crystal & case & functional & remark & result \\
\hline
non-crystalline In–Ga–Zn oxide with [In]:[Ga]:[Zn] = 1:1:2 & In atom (bonded to 6 O at 2.04 to 2.38 Å), quenched sample no. 1, free of defects & r²SCAN with semicore states & such values missed their lab check, which had only other elements; a learned potential made the glass; the sign means little, as η is near 1 & indium-115 quadrupolar coupling C_Q 247 MHz \\
amorphous InGaZnO4 generated with a cooling rate of 270 K/ps & In atom (bonded to 6 O; 3.19 Å from the defect) at interstitial H (charge +1; as a hydroxyl; nearest metals In at 2.6 Å, In at 2.7 Å, In at 2.8 Å, Ga at 2.8 Å and Zn at 2.9 Å) & r2SCAN & such values missed their lab check, which had only other elements; a learned potential made the glass; includes a lasting rearrangement of the glass & indium-115 quadrupolar coupling C_Q 169 MHz; electric field gradient asymmetry parameter 0.74 \\
non-crystalline In–Ga–Zn oxide with [In]:[Ga]:[Zn] = 10:1:1 & In atom (bonded to 6 O; 3.09 Å from the defect) at interstitial H (charge -1; as H on metal; nearest metals In at 1.8 Å, In at 2.7 Å, In at 2.7 Å, In at 3.1 Å and In at 3.1 Å) & r2SCAN & such values missed their lab check, which had only other elements; a learned potential made the glass; usually not the lowest form at this charge & indium-115 quadrupolar coupling C_Q -225 MHz; electric field gradient asymmetry parameter 0.83 \\
amorphous In-Ga-Zn oxide (In:Ga:Zn = 3:2:1) & In atom (bonded to 5 O; 3.16 Å from the defect) at interstitial H (charge -1; as a hydroxyl; nearest metals Ga at 2.3 Å, Zn at 2.5 Å, Ga at 2.6 Å, In at 2.8 Å and In at 2.8 Å) & LAK on r²SCAN geometries & such values missed their lab check, which had only other elements; a learned potential made the glass; metals trap two of the electrons, and in HSE06 such forms are almost never as stable as charge +1; includes a lasting rearrangement of the glass & indium-115 quadrupolar coupling C_Q -102 MHz \\
non-crystalline In–Ga–Zn oxide with [In]:[Ga]:[Zn] = 4:1:1 & In atom (bonded to 5 O; 3.57 Å from the defect) at an O vacancy holding one H (charge -1; as H on metal; the missing O was bonded to 2 In and 1 Ga; nearest metals In at 1.7 Å, In at 1.8 Å, In at 2.1 Å, In at 3.0 Å and In at 3.6 Å) & LAK on r²SCAN geometries & such values missed their lab check, which had only other elements; a learned potential made the glass; it may ionize in a larger cell; metals trap two of the electrons, and in HSE06 such forms are almost never as stable as charge +1 & indium-115 quadrupolar coupling C_Q 207 MHz \\
amorphous In-Ga oxide (In:Ga = 1:2) & In atom (bonded to 5 O; 3.94 Å from the defect) at an O vacancy (charge 0; the missing O was bonded to 4 Ga; nearest metals Ga at 1.8 Å, Ga at 2.1 Å, Ga at 2.3 Å, Ga at 2.3 Å and Ga at 3.2 Å) & r2SCAN & such values missed their lab check, which had only other elements; a learned potential made the glass & indium-115 quadrupolar coupling C_Q -289 MHz; electric field gradient asymmetry parameter 0.19 \\
non-crystalline In–Ga–Zn oxide with [In]:[Ga]:[Zn] = 2:2:1 & In atom (bonded to 6 O; 2.70 Å from the defect) at interstitial H (charge +1; as a hydroxyl; nearest metals Zn at 2.3 Å, Zn at 2.5 Å, In at 2.7 Å, Ga at 2.9 Å and Ga at 3.0 Å) & r2SCAN & such values missed their lab check, which had only other elements; a learned potential made the glass; includes a lasting rearrangement of the glass & indium-115 quadrupolar coupling C_Q -108 MHz; electric field gradient asymmetry parameter 0.40 \\
a-In-Zn-O (cation ratio In:Zn = 5:1) & In atom (bonded to 6 O; 3.76 Å from the defect) at an O vacancy holding two H (charge +2; as one H on metal and a hydroxyl; the missing O was bonded to 4 In and 1 Zn; nearest metals Zn at 2.0 Å, In at 2.3 Å, In at 2.6 Å, In at 2.7 Å and In at 2.8 Å) & LAK on r²SCAN geometries & such values missed their lab check, which had only other elements; a learned potential made the glass & indium-115 quadrupolar coupling C_Q 206 MHz \\
amorphous In-Ga-Zn oxide (In:Ga:Zn = 2:3:1) & In atom (bonded to 6 O; 3.44 Å from the defect) at an O vacancy holding two H (charge 0; as two H on metals; the missing O was bonded to 2 In, 1 Ga and 1 Zn; nearest metals In at 1.8 Å, Ga at 2.1 Å, Zn at 2.4 Å, In at 2.4 Å and In at 3.4 Å) & HSE06 on r²SCAN geometries & such values missed their lab check, which had only other elements; a learned potential made the glass & indium-115 quadrupolar coupling C_Q 145 MHz \\
amorphous In-Ga oxide (In:Ga = 3:1) & In atom (bonded to 5 O at 2.07 to 2.27 Å), defect-free, quenched sample 2 & HSE06 on r²SCAN geometries & such values missed their lab check, which had only other elements; a learned potential made the glass & indium-115 quadrupolar coupling C_Q -174 MHz \\
non-crystalline In–Ga–Zn oxide with [In]:[Ga]:[Zn] = 2:1:1 & In atom (bonded to 5 O at 2.05 to 2.40 Å), quenched sample no. 7, free of defects & r²SCAN with semicore states & such values missed their lab check, which had only other elements; a learned potential made the glass & indium-115 quadrupolar coupling C_Q -268 MHz \\
amorphous In-Ga-Zn oxide (In:Ga:Zn = 5:1:3) & In atom (bonded to 5 O; to 6 O without the defect; 3.23 Å from the defect) at an O vacancy holding two H (charge 0; as two H on metals; the missing O was bonded to 3 In and 1 Ga; nearest metals Ga at 1.9 Å, In at 2.3 Å, In at 2.3 Å, In at 2.4 Å and In at 3.5 Å) & HSE06 on r²SCAN geometries & such values missed their lab check, which had only other elements; a learned potential made the glass & indium-115 quadrupolar coupling C_Q -176 MHz \\